First-principles data

Calculations on KCrF5 (Immm, #71) with r2SCAN+U yield a density ρ of 3.00 g cm⁻³. With DFT (PBE), we obtain for BaCuMn2O6 (C2/m, #12) a density ρ of 4.81 g cm⁻³, an energy relative to the most stable decomposition products of 36 meV atom⁻¹ and an atomization energy per atom of 4.95 eV atom⁻¹. Calculations on AlOsO4 (Cmmm) with r2SCAN meta-GGA yield a density ρ of 7.88 g cm⁻³, an atomization energy per atom of 5.83 eV atom⁻¹ and a Fermi-level density of states of 0.08 per eV per atom. With r2SCAN meta-GGA, we obtain for Mg2ScTaO6 (R3, #146) a density ρ of 5.58 g cm⁻³, an energy relative to the most stable decomposition products of 17 meV atom⁻¹ and an atomization energy per atom of 6.52 eV atom⁻¹. Calculations on Li4Fe3AlO8 (R-3m) with r2SCAN+U yield a density ρ of 4.10 g cm⁻³ and an energy relative to the most stable decomposition products of 34 meV atom⁻¹. Calculations on PtSiS (P21/c, #14) with r2SCAN meta-GGA yield a density ρ of 8.40 g cm⁻³, an energy relative to the most stable decomposition products of 17 meV atom⁻¹ and an atomization energy per atom of 5.25 eV atom⁻¹. With r2SCAN meta-GGA, we obtain for CoReO4 (Cmmm, #65) a density ρ of 8.25 g cm⁻³, an energy relative to the most stable decomposition products of 66 meV atom⁻¹, an atomization energy per atom of 5.46 eV atom⁻¹ and a Fermi-level density of states of 0.04 per eV per atom. Calculations on zavaritskite (BiOF) (P4/nmm) with r2SCAN meta-GGA yield a density ρ of 9.30 g cm⁻³, an energy relative to the most stable decomposition products of -24 meV atom⁻¹ and an atomization energy per atom of 3.92 eV atom⁻¹. Experiment gives it a density of 9 g/cm³ (zavaritskite, synthetic).